Calculated properties

Sr3Tc2O7 (space group I4/mmm, #139); r²SCAN+rVV10; calculated least direct gap: 1.88 eV
AgHfF6 (space group C2/m, #12); r2SCAN meta-GGA; calculated least direct gap: 0.68 eV